formula, space group, system, functional, highest spin moment of any atom [Bohr magnetons]
monoclinic MnSb₂S₄, No. 12, "+1.5% (001) biaxial strain, out-of-plane dimension fixed", LDA, 4.166
LiVF₅, No. 15, -, PBE+U, 0.990
FeZnAsCl, No. 8, -, LDA, 3.172
MnZnO3, R32, -3% biaxial strain in the (0001) plane, LDA, 2.443